Calculated properties

Q: What does GLLB-SC give for Hf2ZrSiO8 (P-4m2) (at 1.5 GPa)?
A: The theoretical lowest direct band-gap energy E_dir is 4.331 eV.

Task: estimate the rSCAN result for cubic AgCl6Rb2Sb.
Answer: direction-averaged hole mass m_h (harmonic mean) 0.390 m0

Q: What does DFT (PBE) give for HfV3O8 (P-4m2)?
A: The ρ_calc is 5.373 g/cm3, the average nearest-neighbor distance is 1.935 Å, the lattice constant a is 3.823 Å, the unit-cell parameter c is 9.710 Å and the mean bond length between the V site and its 6 nearest neighbours is 1.943 Å.

Q: What does DFT (PBE) give for Al2NiRu (#123) (ε_[001] = +0.8%, uniaxial)?
A: The volume is 13 Å³ per atom.

Task: estimate the DFT (PBEsol) result for GaIn2P3 (#119).
Answer: lowest q = 0 optical phonon frequency ν_opt (minus sign if imaginary) 63.04 cm^-1

Q: What does WC give for Ag (#225)?
A: The near-Fermi-level density of states (DOS, window half-width ≈ 0.2 eV) is 0.263 states/eV per atom and the average v_F is 14.17 10⁵ m/s.

Task: estimate the DFT (PBE) result for HfN2Zr (#156).
Answer: volume 12 Å³ per atom

Q: What does TPSS give for CoPdSi2 (#11)?
A: The near-Fermi-level density of states (DOS, window half-width ≈ 0.2 eV) is 0.314 states/eV per atom.

Q: What does PET-OMat-S (machine-learned potential) give for As3Sb (#6)?
A: The modulus of rigidity (Hill average) is 27.60 GPa, the Young's modulus (Voigt–Reuss–Hill average) is 67.67 GPa, the isotropic Poisson ratio (VRH) is 0.226, the longitudinal wave velocity of the polycrystalline aggregate is 3.662 km/s, the transverse elastic wave velocity in the polycrystal is 2.179 km/s and the Debye temperature from elastic wave velocities is 246.5 K.

Task: estimate the DFT (PBE) result for W6Cr7 (R-3m) (-1.5% biaxial strain in the (0001) plane).
Answer: ΔE vs. the undeformed cell 10.40 meV atom⁻¹ and mean biaxial stress (tension positive) -7.940 GPa

Q: What does DFT (PBEsol) give for Co2PtIrSi4 (Pm)?
A: The mean bond length between the Ir site and its 10 nearest neighbours is 2.605 Å.

Q: What does DFT (PBEsol) give for Mn2ZrTiO6 (R3) (+3.6% biaxial strain in the (0001) plane) (remark: not the ground state)?
A: The volume is 12 Å³ per atom.